bcc Mo Σ3 (112)[1-10] symmetric tilt grain boundary containing Mg solute, solute coverage of one atom per 0.73 nm² by GGA-PBEsol (remark: only its sign in r2SCAN was checked against measurements) => solute-induced change in the work of separation per solute atom in the Rice-Wang model, solute staying where cleavage leaves it (negative = embrittling) -1.53 eV
Zn at the Σ17(410)[001] STGB in fcc Cu, solute coverage of one atom per 0.79 nm² by RPBE (remark: only its sign in r2SCAN was checked against measurements) => free-surface minus interface segregation energy per solute atom (Rice-Wang, negative = embrittling), with the most stable site on either fracture surface -0.10 eV
W substituting for Al at the Σ3 (111)[1-10] symmetric tilt grain boundary in NiAl with the CsCl structure, solute coverage of one atom per 0.57 nm² by r2SCAN meta-GGA (remark: not checked against measurements) => free-surface minus interface segregation energy per solute atom (Rice-Wang, negative = embrittling), with the most stable site on either fracture surface 0.06 eV, change in work of separation per unit area (solute at its most stable site on either fracture surface) 0.02 J m⁻², FS segregation energy of the solute from a substitutional site in bulk NiAl, minimum-energy site on either fracture surface (negative = bound) -0.65 eV
S replacing Si at the (110) twin boundary in NiSi with the MnP structure, solute coverage of one atom per 0.68 nm² by GGA-PBEsol (remark: not checked against measurements; the fracture surfaces are metastable) => solute-induced change in the work of separation per solute atom in the Rice-Wang model, solute staying where cleavage leaves it (negative = embrittling) -1.12 eV
hcp-Ru STGB (11-24)[1-100] with Ti solute, solute coverage of one atom per 0.65 nm² by RPBE (remark: only its sign in r2SCAN was checked against measurements) => free-surface minus interface segregation energy per solute atom (Rice-Wang, negative = embrittling), with the most stable site on either fracture surface -0.38 eV
H at the coincidence-lattice interface between Cu(111) and Si-terminated 3C-SiC(111), areal solute density 1/0.72 nm⁻², commensurate 13:9 surface cells, θ = 13.9°, ε(SiC) = -1.4%, -1.4% by r2SCAN meta-GGA (remark: this method missed its lab check; an idealized interface, with no sites tried inside the SiC; the conductor would break within itself first) => Rice-Wang change in work of separation per solute atom, solute on the Cu fracture surface (negative if embrittling) -0.61 eV, areal change in interface separation energy caused by the solute, solute left on the Cu surface -0.14 J m⁻²
chlorine substituted for silicon at the (103)[010] symmetrical tilt grain boundary in C11b-structured MoSi2, solute coverage of one atom per 0.99 nm² by r2SCAN meta-GGA (remark: not checked against measurements) => solute-induced change in the work of separation per solute atom in the Rice-Wang model, solute staying where cleavage leaves it (negative = embrittling) -3.68 eV, Δ(2γ_int), solute left at its as-cleaved site -0.59 J m⁻², energy to transfer the solute from a substitutional site in bulk MoSi2 to the free-surface site where cleavage leaves it -5.10 eV
interstitial H at the coincidence interface of Si-terminated CoSi2(111) with two sheets of graphene, one solute in every 1.10 nm², 3:7 surface cells coincident, 10.9° twist, graphene lattice strained by 0.1% and 0.1% by rev-vdW-DF2 (remark: the same calculation in r2SCAN missed its lab check; an idealized interface, with no sites tried inside the graphene) => change in Griffith work of interfacial separation per solute atom (Rice-Wang, negative if embrittling), solute on the CoSi2 fracture surface 0.01 eV
F at the coincidence interface of Ir(111) with Ti-terminated TiN(111), one solute atom per 1.02 nm², matched at 16:13 surface cells, rotated by 13.9°, TiN strained by 0.8% and 0.8% by RPBE (remark: the same calculation in r2SCAN missed its lab check; an idealized interface, with no sites tried inside the TiN; the conductor would break within itself first) => Rice-Wang change in work of separation per solute atom, solute on the Ir fracture surface (negative if embrittling) -1.69 eV
nitrogen at the coincidence-lattice interface between the (001) faces of W and TiN, areal solute density 1/0.80 nm⁻², commensurate 8:9 surface cells, θ = 45°, ε(TiN) = -0.2%, -0.2% by RPBE (remark: the same calculation in r2SCAN missed its lab check; an idealized interface, with no sites tried inside the TiN) => Rice-Wang change in work of separation per solute atom, solute on the W fracture surface (negative if embrittling) -0.77 eV
B at the Ru/TiN coincidence phase boundary, (0001) plane of Ru against the Ti-terminated (111) plane of TiN, areal solute density 1/1.01 nm⁻², commensurate 16:13 surface cells, θ = 13.9°, ε(TiN) = 0.3%, 0.3% by RPBE (remark: the same calculation in r2SCAN missed its lab check; an idealized interface, with no sites tried inside the TiN; the conductor would break within itself first) => change in Griffith work of interfacial separation per solute atom (Rice-Wang, negative if embrittling), solute on the TiN fracture surface 0.83 eV
Mn-segregated Ru(0001)/α-quartz SiO2(0001) coincidence interface, O-terminated, areal solute density 1/0.82 nm⁻², commensurate 13:4 surface cells, θ = 13.9°, ε(SiO2) = -0.9%, -0.9% by RPBE (remark: the same calculation in r2SCAN missed its lab check; an idealized interface, with no sites tried inside the SiO2; the fracture surfaces are metastable; the bare oxygen-rich face may have a lower form) => Rice-Wang change in work of separation per solute atom, solute on the Ru fracture surface (negative if embrittling) 0.46 eV
H at the coincidence interface of Mo(110) with Ta-terminated WC-type TaN(0001), one solute atom per 1.05 nm², matched at 15:14 surface cells, rotated by 0.4°, TaN strained by 1.4% and -0.7% by RPBE (remark: the same calculation in r2SCAN missed its lab check; an idealized interface, with no sites tried inside the TaN) => change in Griffith work of interfacial separation per solute atom (Rice-Wang, negative if embrittling), solute on the TaN fracture surface -1.20 eV
substitutional Mn at the Al site of the Σ5 (310)[001] symmetric tilt grain boundary in CsCl-type RhAl, solute coverage of one atom per 0.84 nm² by RPBE (remark: not checked against measurements) => free-surface minus interface segregation energy per solute atom (Rice-Wang, negative = embrittling), with the most stable site on either fracture surface 0.07 eV
H segregant at the Ta-terminated Rh(111)/WC-type TaN(0001) coincidence interface, areal solute density 1/1.00 nm⁻², commensurate 16:13 surface cells, θ = 13.9°, ε(TaN) = 1.5%, 1.5% by RPBE (remark: the same calculation in r2SCAN missed its lab check; an idealized interface, with no sites tried inside the TaN; the conductor would break within itself first) => change in Griffith work of interfacial separation per solute atom (Rice-Wang, negative if embrittling), solute on the TaN fracture surface -1.21 eV
Ti at the Cu(111)/β-Si3N4(0001) coincidence interface, areal solute density 1/0.50 nm⁻², commensurate 9:1 surface cells, θ = 0°, ε(Si3N4) = -0.3%, -0.3% by GGA-PBEsol (remark: the same calculation in r2SCAN missed its lab check; an idealized interface, with no sites tried inside the Si3N4; the conductor would break within itself first; the fracture surfaces are metastable) => Rice-Wang change in work of separation per solute atom, solute on the Cu fracture surface (negative if embrittling) 0.66 eV
palladium at the coincidence-lattice interface of copper (111) with the oxygen-terminated (0001) face of α-quartz SiO2, areal solute density 1/0.66 nm⁻², commensurate 4:1 surface cells, θ = 0°, ε(SiO2) = 2.8%, 2.8% by GGA-PBEsol (remark: the same calculation in r2SCAN missed its lab check; an idealized interface, with no sites tried inside the SiO2; the fracture surfaces are metastable; the conductor would break within itself first; the bare oxygen-rich face may have a lower form) => Rice-Wang change in work of separation per solute atom, solute on the Cu fracture surface (negative if embrittling) -0.25 eV
Si at the Σ9 symmetric tilt grain boundary with [1-10] tilt axis and (114) habit plane in fcc Ir, solute coverage of one atom per 1.25 nm² by GGA-PBEsol (remark: only its sign in r2SCAN was checked against measurements; the parted cell's thin grains changed as it relaxed) => free-surface minus interface segregation energy per solute atom (Rice-Wang, negative = embrittling), with the most stable site on either fracture surface -0.91 eV
C replacing Si at the Σ3 (111)[1-10] symmetrical tilt grain boundary in C1 NiSi2, solute coverage of one atom per 0.88 nm² by RPBE (remark: not checked against measurements) => free-surface minus interface segregation energy per solute atom (Rice-Wang, negative = embrittling), with the most stable site on either fracture surface -0.70 eV
interstitial B at the (211) twin boundary in C11b WSi2, one solute atom per 0.85 nm² by r2SCAN meta-GGA (remark: not checked against measurements) => free-surface minus interface segregation energy per solute atom (Rice-Wang, negative = embrittling), with the most stable site on either fracture surface -1.05 eV, change in work of separation per unit area (solute at its most stable site on either fracture surface) -0.20 J m⁻², surface segregation energy from an interstitial site in bulk WSi2, solute at its most stable site on either fracture surface (negative if bound) -3.16 eV
substitutional S at the Al site of the Σ5 (210)[001] symmetric tilt grain boundary in CsCl-type RuAl, solute coverage of one atom per 1.19 nm² by GGA-PBEsol (remark: not checked against measurements) => solute-induced change in the work of separation per solute atom in the Rice-Wang model, solute staying where cleavage leaves it (negative = embrittling) -0.64 eV
hydrogen at the coherent heterophase boundary joining the (111) plane of rhodium to the (0001) plane of ruthenium, area per solute 0.75 nm², surface cell ratio 1:1, relative rotation 0°, residual Ru strain -0.6% / -0.6% by GGA-PBEsol (remark: the same calculation in r2SCAN missed its lab check; an idealized interface, with no sites tried inside the Ru; the conductor would break within itself first) => Rice-Wang change in work of separation per solute atom, solute on the Rh fracture surface (negative if embrittling) -0.77 eV
C substituting for Si at the (131) twin boundary in C54 TiSi2, one solute atom per 0.73 nm², with a the shortest axis and c the longest by RPBE (remark: not checked against measurements) => free-surface minus interface segregation energy per solute atom (Rice-Wang, negative = embrittling), with the most stable site on either fracture surface -0.38 eV
S substituting for Si at the coincidence interface of tetragonal MoSi2(110) with Si-terminated 3C-SiC(111), areal solute density 1/0.71 nm⁻², commensurate 4:9 surface cells, θ = 0.1°, ε(SiC) = -2%, -2.3% by r2SCAN meta-GGA (remark: this method missed its lab check; an idealized interface, with no sites tried inside the SiC) => change in Griffith work of interfacial separation per solute atom (Rice-Wang, negative if embrittling), solute on the MoSi2 fracture surface -0.40 eV, change in ideal work of separation per unit area on solute segregation, solute remaining on the MoSi2 surface -0.09 J m⁻²